First-principles data

OH-terminated amorphous SiO₂ (4.1 OH nm⁻²), reaction O-[C4H12NSi]* + Mo(NMe2)4 → O-Mo(NMe2)3* + [C4H12NSi]NMe2 (Mo(NMe2)4 = tetrakis(dimethylamido)molybdenum) at a full inhibitor layer of bis(dimethylamino)dimethylsilane (bound by SiMe2(NMe2)2 + H* → SiC4H12N* + C2H7N; 2.1 per nm²), less one molecule per cell,, lateral cell area 1.45 nm², under 10 Pa of gas
functional: transition-state theory on rev-vdW-DF2//r2SCAN+rVV10
remark: not checked against measurements; an unconfirmed saddle; one patch of a glass that a learned potential made; the reference layer relaxed to a lower form; the slab has a lower form; with estimated vibrations
decadic logarithm of the rate coefficient in s⁻¹ for reaction out of the adsorbed state at 250 °C: -9.1

amorphous Al2O3 with 7.2 OH per nm², reaction Mo(CO)6 → Mo(CO)5* + CO at a full inhibitor layer of octylphosphonic acid (bound by OctPO3H2 → OctPO3H2*; 4.5 per nm²), less one molecule per cell,, 1.11 nm² cell, gas at 10 Pa
functional: transition-state theory on optB88-vdW//r2SCAN+rVV10
remark: not checked against measurements; a higher saddle may lie on the way; an unconfirmed saddle; one patch of a glass that a learned potential made; the reference layer relaxed to a lower form; the slab has a lower form; with estimated vibrations
decadic logarithm of the rate coefficient in s⁻¹ for reaction out of the adsorbed state at 250 °C: -10.8

NH₂/NH-terminated amorphous Si₃N₄ (4.3 NH₂/nm², 4.3 NH/nm²), reaction N-H* + MoCp2H2 → N-MoH2(C5H5)* + CpH (MoCp2H2 = bis(cyclopentadienyl)dihydridomolybdenum) at a full inhibitor layer of acetic acid (bound by AcOH + NH2* → C2H3O2* + NH3; 4.3 per nm²), lateral cell area 1.16 nm², under 10 Pa of gas
functional: transition-state theory on optB88-vdW//r2SCAN+rVV10
remark: not checked against measurements; from a constrained structure, not a true saddle; its edge-sharing tetrahedra may be unusually reactive; one patch of a glass that a learned potential made; the slab has a lower form; with estimated vibrations
decadic logarithm of the rate coefficient in s⁻¹ for reaction out of the adsorbed state at 250 °C: -18.7

bare (110) face of tungsten, reaction [C4H9S]* + MoO2Br2 → Br* + [C4H9S]MoO2Br at a full inhibitor layer of butanethiol (bound by BuSH → C4H9S* + ½ H2; 6.1 per nm²), lateral cell area 1.48 nm², under 10 Pa of gas
functional: transition-state theory on rev-vdW-DF2//r2SCAN+rVV10
remark: not checked against measurements; from a constrained structure, not a true saddle; the adsorbed precursor is ionized, so this holds only at about one per cell; the top may be a constrained point on the way into the layer; with estimated vibrations
decadic logarithm of the rate coefficient in s⁻¹ for reaction out of the adsorbed state at 400 °C: -12.7

bare TiN(100) surface, reaction [C2H5O]* + Ru(chd)(CO)3 → [C2H5O]Ru(chd)(CO)2* + CO (Ru(chd)(CO)3 = tricarbonyl(1,3-cyclohexadiene)ruthenium) at a full inhibitor layer of ethanol (bound by EtOH → C2H5O* + ½ H2; 6.7 per nm²), less one molecule per cell,, lateral cell area 1.78 nm², under 10 Pa of gas
functional: transition-state theory on optB88-vdW//r2SCAN+rVV10
remark: not checked against measurements; from a constrained structure, not a true saddle; with estimated vibrations
decadic logarithm of the rate coefficient in s⁻¹ for reaction out of the adsorbed state at 250 °C: -24.6

OH-terminated amorphous HfO₂ (6.7 OH nm⁻²), reaction Hf(NMe2)4 → HfC8H24N4(H)* (in which the surface's O-H bond parts, with what it took from the surface in brackets; Hf(NMe2)4 = tetrakis(dimethylamido)hafnium) at a full inhibitor layer of butyl(dimethylamino)dimethylsilane (bound by SiMe2(nBu)(NMe2) + H* → SiC6H15* + C2H7N; 2.5 per nm²), less one molecule per cell,, lateral cell area 1.19 nm², under 10 Pa of gas
functional: transition-state theory on ωB97M-V//r2SCAN+rVV10
remark: not checked against measurements; one patch of a glass that a learned potential made; with estimated vibrations
decadic logarithm of the rate coefficient in s⁻¹ for reaction out of the adsorbed state at 250 °C: 11.2

Mo native oxide, modeled as a-MoO₃ with 4.1 OH/nm², reaction O-[C5H5N]* + MoO2Cl2 → O-MoOCl2(O[C5H5N])* at a full inhibitor layer of pyridine (bound by pyridine → C5H4N* + H*; 2.0 per nm²), less one molecule per cell,, lateral cell area 1.46 nm², under 10 Pa of gas
functional: transition-state theory on HSE06-D3(BJ)//r2SCAN+rVV10
remark: not checked against measurements; a lower path may exist; a structure isn't fully relaxed; from a constrained structure, not a true saddle; its electronic state is in doubt; one patch of a glass that a learned potential made; with estimated vibrations
decadic logarithm of the rate coefficient in s⁻¹ for reaction out of the adsorbed state at 400 °C: -9.2

hydroxyl-covered hexagonal La₂O₃(0001) (OH coverage 10.0 nm⁻²), reaction O-H* + Ru(EtCp)2 → O-Ru(EtCp)* + EtCpH (Ru(EtCp)2 = bis(ethylcyclopentadienyl)ruthenium) at a full inhibitor layer of aniline (bound by aniline + OH* → C6H6N* + H2O; 3.3 per nm²), lateral cell area 1.20 nm², under 10 Pa of gas
functional: transition-state theory on ωB97M-V//r2SCAN+rVV10
remark: not checked against measurements; from a constrained structure, not a true saddle; the slab has a lower form; the surface has many forms, and lower ones may exist; with estimated vibrations
decadic logarithm of the rate coefficient in s⁻¹ for reaction out of the adsorbed state at 250 °C: -47.3